an isolated pair of neutral Be and C atoms, lowest electronic state found, the interaction energy over the bare nuclei's repulsion by scalar-relativistic r²SCAN (remark: not checked against measurements) -> Coulomb screening factor for atoms 0.25 Å apart 0.307, Coulomb screening factor for atoms 0.3 Å apart 0.246, Coulomb screening factor for atoms 0.35 Å apart 0.198, Coulomb screening factor for atoms 0.4 Å apart 0.161, Coulomb screening factor for atoms 0.45 Å apart 0.133, Coulomb screening factor for atoms 0.5 Å apart 0.112
neutral Br atom interacting with a neutral Bi atom in vacuum, state: lowest found, ratio: interaction energy / unscreened nuclear repulsion energy by scalar-relativistic r²SCAN (remark: not checked against measurements; lacks spin-orbit coupling, which matters here) -> Coulomb screening factor for atoms 1.1 Å apart 0.00449, Coulomb screening factor for atoms 1.2 Å apart 0.00325, Coulomb screening factor for atoms 1.3 Å apart 0.00236, Coulomb screening factor for atoms 1.4 Å apart 0.00170, Coulomb screening factor for atoms 1.5 Å apart 0.00121, Coulomb screening factor for atoms 1.6 Å apart 0.000839
neutral Cl atom interacting with a neutral Sn atom in vacuum, state: lowest found, ratio: interaction energy / unscreened nuclear repulsion energy by scalar-relativistic r²SCAN (remark: not checked against measurements) -> Coulomb screening factor for atoms 0.6 Å apart 0.0448, Coulomb screening factor for atoms 0.7 Å apart 0.0311, Coulomb screening factor for atoms 0.8 Å apart 0.0215, Coulomb screening factor for atoms 0.9 Å apart 0.0153, Coulomb screening factor for atoms 1 Å apart 0.0111, Coulomb screening factor for atoms 1.1 Å apart 0.00819
an isolated pair of neutral Pd and Ir atoms, lowest electronic state found, the interaction energy over the bare nuclei's repulsion by scalar-relativistic r²SCAN (remark: not checked against measurements) -> Coulomb screening factor for atoms 0.9 Å apart 0.00738, Coulomb screening factor for atoms 1 Å apart 0.00495
neutral Mg atom interacting with a neutral Hf atom in vacuum, state: lowest found, ratio: interaction energy / unscreened nuclear repulsion energy by scalar-relativistic r²SCAN (remark: not checked against measurements) -> Coulomb screening factor for atoms 0.6 Å apart 0.0329, Coulomb screening factor for atoms 0.7 Å apart 0.0221, Coulomb screening factor for atoms 0.8 Å apart 0.0157
neutral Sb atom interacting with a neutral Os atom in vacuum, state: lowest found, ratio: interaction energy / unscreened nuclear repulsion energy by scalar-relativistic r²SCAN (remark: not checked against measurements) -> Coulomb screening factor for atoms 0.9 Å apart 0.00773, Coulomb screening factor for atoms 1 Å apart 0.00545
isolated Xe⁰–Xe⁰ atom pair, state: lowest found, ratio: interaction energy / unscreened nuclear repulsion energy by scalar-relativistic r²SCAN (remark: this method missed its lab check on noble gases' repulsion below 80 eV) -> Coulomb screening factor for atoms 0.35 Å apart 0.0863, Coulomb screening factor for atoms 0.4 Å apart 0.0689, Coulomb screening factor for atoms 0.45 Å apart 0.0556, Coulomb screening factor for atoms 0.5 Å apart 0.0454, Coulomb screening factor for atoms 0.6 Å apart 0.0302, Coulomb screening factor for atoms 0.7 Å apart 0.0214
neutral Br atom interacting with a neutral Nb atom in vacuum, state: lowest found, ratio: interaction energy / unscreened nuclear repulsion energy by scalar-relativistic r²SCAN (remark: not checked against measurements) -> Coulomb screening factor for atoms 0.3 Å apart 0.131, Coulomb screening factor for atoms 0.35 Å apart 0.102, Coulomb screening factor for atoms 0.4 Å apart 0.0814, Coulomb screening factor for atoms 0.45 Å apart 0.0666, Coulomb screening factor for atoms 0.5 Å apart 0.0538, Coulomb screening factor for atoms 0.6 Å apart 0.0344